Simulation summary

DFT (LDA) predicts that SrCa₂O₃ (P3̄m1) (under 6 GPa) has a low-frequency dielectric constant of 14.6. rVV10 predicts that BiSb3STe5 (Pm) (+1.2% uniaxial strain along [001]) (remark: doubtful: differences from other cells or methods may come from unequal k-meshes, smearings or other settings; without LO-TO splitting) has an ω_max(Γ) of 166 1/cm.